According to r²SCAN, Sr₃Sb₄O₁₂ in Im3̄m, cubic has a magnetization M of 0.00 μ_B/atom.